DFT results

Q: What does HSE06 give for Si₆CSn₂Ge₃ (space group C2, No. 5) (+1.6% biaxial strain in the (001) plane, other dimensions held)?
A: The theoretical smallest direct gap is 0.458 eV.